First-principles data

Ta(NH)Br2* decomposition to TaBr2* and NH* over the N-terminated (10-11) facet of epsilon-TaN by rev-vdW-DF2 (remark: the saddle has no imaginary mode on a rigid slab) → r(Ta···N) of the scissile bond in the transition structure 3.09 angstrom, net atomic Bader charges summed over the adsorbate in the transition state -0.58 e, ZPE correction to Ea,fwd -0.01 eV
transfer of one N(CH3)2 group from adsorbed Ta(N(CH3)2)3 to the Al-terminated Al3Ta(110) surface to leave adsorbed Ta(N(CH3)2)2 by rev-vdW-DF2 → r(Ta···N) of the scissile bond in the transition structure 2.78 angstrom, ν_imag of the transition state (magnitude, slab frozen) 168 1/cm, net atomic Bader charges summed over the adsorbate in the transition state -1.16 e, ZPE correction to Ea,fwd -0.04 eV
the reaction Ta(CH3NCH2)(N(CH3)2)* → Ta(N(CH3)2)* + CH3NCH2* on Si-terminated TaSi2(10-12) by rev-vdW-DF2 (remark: the saddle has no imaginary mode on a rigid slab; the barrier may be too low, as DFT didn't follow the whole path) → r(Ta···N) of the scissile bond in the transition structure 2.93 angstrom, net atomic Bader charges summed over the adsorbate in the transition state -0.09 e, ZPE correction to Ea,fwd -0.02 eV